{"formula": "gaseous CoBr3", "case": "name: cobalt tribromide", "xc": "r2SCAN-D4//ωB97X-D3(BJ)", "remark": "not checked against measurements", "vertical ionization energy [eV]": 10.08, "adiabatic ionization energy (the cation is rearranged) [eV]": 10.41, "adiabatic electron affinity [eV]": 3.74}
{"formula": "gaseous SiH3(SH)", "case": "name: (sulfanyl)silane", "xc": "ωB97M-V//ωB97X-D3(BJ)", "remark": "not checked against measurements", "vertical ionization energy [eV]": 9.95, "adiabatic ionization energy [eV]": 9.66}
{"formula": "gaseous SiO(OH)", "case": "name: hydroxooxosilicon", "xc": "CCSD(T)//ωB97X-D3(BJ)", "remark": "not checked against measurements", "vertical ionization energy [eV]": 10.07, "adiabatic ionization energy [eV]": 9.09, "vertical electron affinity [eV]": 2.24, "adiabatic electron affinity [eV]": 2.60, "anion vertical detachment energy [eV]": 2.96}
{"formula": "gaseous FeF(CO)2", "case": "name: dicarbonylfluoroiron", "xc": "r2SCAN-D4//ωB97X-D3(BJ)", "remark": "not checked against measurements; a ground state's spin is unsure", "vertical ionization energy [eV]": 8.51, "adiabatic ionization energy [eV]": 8.18, "vertical electron affinity [eV]": 1.77, "adiabatic electron affinity [eV]": 2.32}
{"formula": "gaseous AuI", "case": "name: gold monoiodide", "xc": "CCSD(T)//ωB97X-D3(BJ)", "remark": "not checked against measurements; includes a large, rough spin-orbit shift", "vertical ionization energy [eV]": 9.04, "adiabatic ionization energy [eV]": 9.04}
{"formula": "gaseous CrMe", "case": "name: methylchromium", "xc": "r2SCAN-D4//ωB97X-D3(BJ)", "remark": "not checked against measurements", "vertical ionization energy [eV]": 7.58, "adiabatic ionization energy [eV]": 7.53, "vertical electron affinity [eV]": 0.35, "adiabatic electron affinity [eV]": 0.37, "anion vertical detachment energy [eV]": 0.37}
{"formula": "gaseous MoHF2", "case": "name: difluorohydridomolybdenum", "xc": "CCSD(T)//ωB97X-D3(BJ)", "remark": "not checked against measurements", "vertical ionization energy [eV]": 9.35, "adiabatic ionization energy [eV]": 9.00, "vertical electron affinity [eV]": 0.87, "adiabatic electron affinity [eV]": 1.40, "anion vertical detachment energy [eV]": 2.11}
{"formula": "gaseous InMe(vinyl)", "case": "name: methyl(vinyl)indium", "xc": "r2SCAN-D4//ωB97X-D3(BJ)", "remark": "not checked against measurements", "vertical ionization energy [eV]": 6.97, "adiabatic ionization energy [eV]": 5.96, "vertical electron affinity [eV]": 0.82, "adiabatic electron affinity [eV]": 1.32, "anion vertical detachment energy [eV]": 1.55}